Calculated properties

With HSE06, we obtain for Na4LiV3O8 (space group C2/m) a calculated electronic band gap of 2.09 eV.

Calculations on orthorhombic Sc-Ni-Sn compound Sc₆Ni₅Sn (space group #65) with r2SCAN yield a 5p orbital population per Sn atom (occupied states) of 3.4 and a Sn 5p-band center vs. E_F (occupied states) of -3.03 eV.

Calculations on rhombohedral nickel oxide (Ni₅O₈) (space group #166) with r2SCAN+U yield an elastic tensor component C11 of 328 GPa, an elastic tensor component C12 of 98.5 GPa, an elastic tensor component C13 of 62.3 GPa, an elastic tensor component C33 of 162 GPa, an elastic tensor component C44 of 47.5 GPa and an elastic tensor component C14 of -2.9 GPa.

With r2SCAN, we obtain for tetragonal Hf-Ni-Ir compound Hf₄NiIr₃ (space group #139) a saturation magnetisation μ_0M_s of 0.028 T and a P(E_F) of -6 %.